Q: What does r2SCAN+D3 give for orthorhombic SbCl3 (space group Pnma)?
A: The ρ is 3.28 g/cm³ and the energy relative to competing phases is -284 meV/atom.
In experiments on it, the density is 3.14 g/cm³ (from unit cell).

Q: What does r2SCAN meta-GGA give for triclinic MgGa2Ge2O8 (space group P-1)?
A: The ρ is 4.75 g/cm³ and the cohesive energy E_c is 4.97 eV/atom.